{"formula": "hexagonal MgTa3N4", "sg": "P63/mmc, No. 194", "xc": "r²SCAN", "magnetic moment [μB per atom]": 0.00}
{"formula": "Sn4SbTe7", "sg": "P-3m1", "xc": "r2SCAN+rVV10", "magnetic moment [μB per atom]": 0.00}
{"formula": "Be2GeO4", "sg": "Cmc21", "xc": "r²SCAN", "magnetic moment [μB per atom]": 0.00}
{"formula": "orthorhombic TbB3O6", "sg": "Pca21, No. 29", "xc": "r²SCAN", "remark": "4f moments left out", "magnetic moment [μB per atom]": 0.00}
{"formula": "tetragonal SmNiBN", "sg": "P4/nmm, No. 129", "xc": "r²SCAN", "remark": "4f moments left out", "magnetic moment [μB per atom]": 0.00}
{"formula": "Hf2Zr2C3Cl2", "sg": "P-3m1", "xc": "r2SCAN+D4", "magnetic moment [μB per atom]": 0.00}
{"formula": "rhombohedral Sr2N", "sg": "R-3m, No. 166", "xc": "optB86b-vdW", "magnetic moment [μB per atom]": 0.00}
{"formula": "cubic ZrTiOs2", "sg": "Fm-3m, No. 225", "xc": "r²SCAN", "magnetic moment [μB per atom]": 0.00}